Calculated properties

[DFT-LDA] 2H-SiC (P63mc), N substituting for C, 25% N: calculated widest DOS gap near the Fermi level E_F = 1.952 eV, calculated E_gap (HOMO-LUMO) = 0.000 eV [observed: undoped SiC (2H, P63mc): band gap = 3.3 eV]
[GGA-PBE] ZnCdMgO₃(112̄0) (No. 156), 5.0 Å thick film: ionization potential = 5.5 eV